Compound  Method  net magnetization [μ_B/atom]
chalcopyrite MgSnP₂  DFT-r2SCAN  0.00